Computed values

Crystal, Symmetry, Case, Theory, Result
Ga2Al3P5, Cm, on the lattice of Ga2Al3As5, PBEsol, lowest optical-branch frequency at the BZ center (negative for an imaginary mode) 93.71 cm⁻¹; mean high-frequency relative permittivity 9.802; long-wavelength index of refraction (isotropic average) 3.131
AgGaSe2, P-4m2, -, r2SCAN, energy relative to the I-42d phase 35.01 meV/atom
SrPbCdO2Br2, Cm, on the lattice of BaPbCdO2Br2, optB88-vdW, computed minimum direct band gap 2.867 eV
tetragonal Cd2Pt2La, "I4/mmm, no. 139", -, PBEsol, E_f -0.7 eV atom⁻¹